- matlockite-type BaFI: DFT-PBEsol lowest Γ-point phonon frequency excluding acoustic modes (imaginary reported as negative) 65.98 cm-1, mean clamped-ion dielectric constant 3.903, polarization-averaged long-wavelength refractive index 1.976, double refraction (n<sub>e</sub> − n<sub>o</sub>) -0.048
- Na<sub>2</sub>HgO<sub>2</sub> (I4/mmm), +2.4% shear strain between [100] and [001]: HSE06@PBE computed lowest direct band-gap energy E<sub>dir</sub> 3.281 eV
- Ta<sub>2</sub>O<sub>5</sub> (Pmm2), -2% biaxial strain in the (001) plane: DFT-r2SCAN m<sub>e</sub>* 0.60 m₀
- In<sub>5</sub>GaP<sub>6</sub> (Cm): PET-MAD-S 1.6 (machine-learned potential) lowest Γ-point phonon frequency excluding acoustic modes (imaginary reported as negative) 57.14 cm-1
- RuCo<sub>2</sub>Ni<sub>2</sub>Si<sub>10</sub> (R-3m), -2% biaxial strain in the (0001) plane: DFT-PBE electronic density of states near the Fermi level (within about 0.4 eV) 0.259 states/eV per atom, E(ε) − E(0) 11.91 meV/atom, average in-plane normal stress (+ tensile, − compressive) -7.273 GPa
- Mg<sub>2</sub>TiSiO<sub>6</sub> (R3): DFT-PBE formation energy per atom -2.77 eV per atom
- Cs<sub>4</sub>SnPBr<sub>3</sub> (P-6m2): DFT-PBE computed band-gap energy 0.00 eV
- ordered Ta<sub>0.4</sub>Nb<sub>0.6</sub>As (R-3m): PET-OMAD-S (machine-learned potential) V/N 17.9 A^3/atom
- Zr<sub>3</sub>CN<sub>2</sub> (C2/m): DFT-PBEsol electronic density of states near the Fermi level (within about 0.4 eV) 0.276 states/eV per atom
- Ti<sub>5</sub>C<sub>2</sub>N<sub>3</sub> (R-3m), -2% biaxial strain in the (0001) plane: MACE-MPA-0 (machine-learned potential) V/N 9.5 A^3/atom
- HfZrTi<sub>2</sub>N<sub>4</sub> (Cmme): LAK (remark: doubtful: it includes the strain energy of another functional's geometry) formation energy per atom -1.78 eV per atom
- α-Al, at 6 GPa: DFT-r2SCAN computed band-gap energy 0.00 eV; vs observed: Al (Fm-3m) at ambient pressure: band gap 0 eV (a metal, no gap)